According to r2SCAN meta-GGA, Ru3Ir5 (Amm2) (+2.4% biaxial strain in the (001) plane) (remark: doubtful: the k-mesh, or the interpolation on it, may be too coarse) has a density of states within about 0.2 eV of the Fermi level of 1.015 states/eV per atom. At the DFT (PBEsol) level, CuGdSrO$_4$ (I4mm, no. 107) shows a density of states within about 0.2 eV of the Fermi level of 0.270 states/eV per atom, a spin polarisation near the Fermi level of 0.46 % and a largest spin moment on one atom of 6.781 μB. According to rev-vdW-DF2, ScGe$_2$InTe$_5$ (P3m1, no. 156) (remark: doubtful) has a density of states within about 0.2 eV of the Fermi level of 0.145 states/eV per atom. At the DFT (PBEsol) level, NbTa$_2$N$_3$ (P$\bar{6}$, no. 174) (+1% biaxial (0001) strain at constant perpendicular cell length) shows a density of states within about 0.2 eV of the Fermi level of 0.108 states/eV per atom, an energy relative to the unstrained cell of 5.057 meV/atom and a mean in-plane stress, positive in tension of 7.319 GPa. According to DFT-LDA, γ-AlTi (P4/mmm, no. 123) (constrained to the TiGa lattice) has a density of states within about 0.2 eV of the Fermi level of 0.908 states/eV per atom and a mean Fermi velocity of 3.651 10⁵ m/s. At the DFT (PBEsol) level, a sheet of HfVS4 (-0.8% uniaxial strain in its plane, at right angles to a shortest lattice vector) shows a density of states within about 0.2 eV of the Fermi level of 0.470 states/eV per atom, a spin polarisation near the Fermi level of 74.04 %, a largest spin moment on one atom of 0.966 μB, an energy relative to the unstrained cell of 0.557 meV/atom and a uniaxial stress, positive in tension of -0.603 N/m. At the DFT-LDA level, NiPtFe$_2$ (Pmmm, no. 47) shows a density of states within about 0.2 eV of the Fermi level of 0.707 states/eV per atom, a mean Fermi velocity of 3.692 10⁵ m/s, a spin polarisation near the Fermi level of -30.83 % and a largest spin moment on one atom of 2.577 μB. At the DFT (PBE) level, TaZrC$_2$ (Pmm2, no. 25) (+1% (010) biaxial strain) shows a density of states within about 0.2 eV of the Fermi level of 0.685 states/eV per atom, a mean Fermi velocity of 3.099 10⁵ m/s, an energy relative to the unstrained cell of 4.165 meV/atom and a mean in-plane stress, positive in tension of 5.278 GPa. According to DFT (PBE), an atomically thin sheet of TiSe$_2$ (remark: doubtful) has a density of states within about 0.2 eV of the Fermi level of 0.242 states/eV per atom. According to DFT (PBEsol), an atomically thin sheet of CuSe (constrained to the FeSe lattice) has a density of states within about 0.2 eV of the Fermi level of 0.625 states/eV per atom. At the DFT (PBE) level, Mn$_3$GeC (Pm$\bar{3}$m, no. 221) shows a density of states within about 0.2 eV of the Fermi level of 0.674 states/eV per atom, a spin polarisation near the Fermi level of -35.44 % and a largest spin moment on one atom of 1.012 μB. According to WC, Cu3Co5 (Pmm2) has a density of states within about 0.2 eV of the Fermi level of 0.955 states/eV per atom, a spin polarisation near the Fermi level of -62.76 % and a largest spin moment on one atom of 1.680 μB. At the DFT-LDA level, TaNb3N4 (Pmm2) shows a density of states within about 0.2 eV of the Fermi level of 0.206 states/eV per atom. According to DFT-LDA, Ni$_2$Al$_3$ (R$\bar{3}$m, no. 166) has a density of states within about 0.2 eV of the Fermi level of 0.622 states/eV per atom. According to LAK, PbMg$_2$Sr (P4/mmm, no. 123) has a density of states within about 0.2 eV of the Fermi level of 0.487 states/eV per atom and a mean Fermi velocity of 6.825 10⁵ m/s. According to DFT (PBE), GaCsOSe (Pmm2, no. 25) has a density of states within about 0.2 eV of the Fermi level of 0.204 states/eV per atom and a mean Fermi velocity of 3.379 10⁵ m/s.